First-principles data

Compound & Symmetry & Method & Result \\
\hline
K3LiZr3S8 & R-3m & r2SCAN & nearest neighbours (Zr–S) 2.56 Å; nearest neighbours (Li–S) 2.67 Å; nearest neighbours (K–S) 3.11 Å \\
Sr3AlN3 & P21/c & r2SCAN & nearest neighbours (Al–N) 1.92 Å; nearest neighbours (Sr–N) 2.49 Å \\
Rb$_{2}$GeO$_{2}$S & P$\bar{1}$ & r2SCAN & nearest neighbours (Ge–O) 1.71 Å; nearest neighbours (Ge–S) 2.15 Å; nearest neighbours (Rb–O) 2.84 Å \\
CaZn$_{3}$Al$_{2}$ & Cmcm & r2SCAN & nearest neighbours (Zn–Zn) 2.45 Å; nearest neighbours (Zn–Al) 2.54 Å; nearest neighbours (Ca–Zn) 3.14 Å \\